First-principles data

Ti3Mg5 [Pmmm] | MACE-MPA-0 (machine-learned potential) (remark: without LO-TO splitting) | ω_max(Γ): 267 1/cm
Al5 As2 Ga2 Sb5 [R3m, no. 160], uniaxially strained by -1.2% along [0001] | r2SCAN (remark: without LO-TO splitting) | ω_max(Γ): 366 1/cm
Mg2 S4 Se1 Zn3 [Imm2, no. 44] | r2SCAN (remark: without LO-TO splitting) | ω_max(Γ): 411 1/cm
HgSn4SeTe4 [I4mm] | r2SCAN (remark: doubtful: the cells may differ in a second way, such as a distortion that only some of them made, so their differences needn't come from the stated change; without LO-TO splitting) | ω_max(Γ): 140 1/cm
Ga5P4Sb [R3m], at 4.5 GPa | SG4 (remark: without LO-TO splitting) | ω_max(Γ): 394 1/cm
B7 N1 P6 [I4̄m2, no. 119], uniaxially strained by -1.2% along [001] | PBEsol (remark: without LO-TO splitting) | ω_max(Γ): 865 1/cm
Na4Zn [I4/mmm] | PBEsol (remark: without LO-TO splitting) | ω_max(Γ): 141 1/cm
Nb2AuC [R-3m] | PBEsol (remark: without LO-TO splitting) | ω_max(Γ): 666 1/cm
Al2 Co1 Y1 Zn1 [I4mm, no. 107] | PBEsol (remark: without LO-TO splitting) | ω_max(Γ): 346 1/cm
Cd1 Se5 Sn4 [I4/m, no. 87] | PET-OMAD-S (machine-learned potential) (remark: without LO-TO splitting) | ω_max(Γ): 134 1/cm
open-framework Si (Si24) [Cmcm], -0.8% uniaxial strain along [010] | BEEF-vdW (remark: without LO-TO splitting) | ω_max(Γ): 529 1/cm; vs expt.: unstrained Si (Fd-3m): highest zone-centre phonon = 520 cm⁻¹ (Raman scattering)
Pd5Sn [R32] | PET-OMat-S (machine-learned potential) (remark: without LO-TO splitting) | ω_max(Γ): 189 1/cm